Computed values

A surface Ge atom (bonded to 3 Ge, and to N of the adsorbate; 0.3 Å below the adsorbate-free surface's top heavy atom) beside reacted Ta(NMe2)5 (split into C8H24N4Ta (on Ge) and C2H6N (on Ge)) on clean Ge(100)-p(2×2) surface with asymmetric dimers (θ = 0.78 nm⁻²) was studied in r2SCAN on r2SCAN+rVV10 geometries (remark: other products may be lower), where its atoms-in-molecules (AIM) charge on Ge in the ground state equals 0.49 e and its atoms-in-molecules (AIM) charge on Ge with the core vacancy present and its charge counted equals 0.26 e.